DFT results

formula; case; theory; remark; integrated spin density summed over all O sites [electrons]; integrated spin density summed over all Si sites [electrons]; integrated spin density summed over all Y sites [electrons]
α-quartz silica; Y_Si center, spin-1 center in the +1 charge state, symmetry close to C1; DFT-HSE06; a lower, rearranged state exists; 2.01; 0.00; -0.01